Computed values

| compound | symmetry | case | functional | result | measured |
|---|---|---|---|---|---|
| ordered Hg$_{0.5}$Zn$_{0.5}$S | P6$_3$mc, hexagonal | - | Stillinger-Weber (force field) | elastic constant C$_{44}$ 22.93 GPa; Poisson's ratio (Hill) 0.354; longitudinal sound velocity v$_l$ (polycrystalline) 4.499 km/s; polycrystalline transverse sound velocity 2.140 km/s; θ$_D$ from the mean sound velocity 254.6 K | - |
| zinc-blende magnesia | - | - | DFT (PBEsol) | static dielectric constant 6 | MgO (Fm-3m): static permittivity = 9.65 |
| CeB$_3$C$_3$ | R3m, rhombohedral | under biaxial strain of -3% in the (0001) plane | CHGNet 0.3.0 (machine-learned potential) | atomic volume 9 A^3/atom | - |
| In$_2$Al$_4$N$_3$Sb$_3$ | P3m1, trigonal | under 4 GPa | LAK | calculated band-gap energy 0.0 eV | - |
| MnAuZn$_2$ | P4/mmm, tetragonal | - | DFT (PBEsol) | total magnetic moment per atom 0.7 μB/atom | - |
| AlB$_2$N$_3$ | R32, rhombohedral | - | DFT (PBE) | ΔE$_f$ -0.7 eV/atom | - |
| Mn$_3$NiN (manganese nickel nitride) | Pm$\bar{3}$m, cubic | - | DFT (PBEsol) | ΔE$_f$ -0.2 eV/atom | - |
| AlTaO$_4$ (aluminium tantalate) | Cmmm, orthorhombic | - | DFT (PBE) | lowest optical phonon frequency at Γ (imaginary shown as negative) 94.24 cm^-1 | - |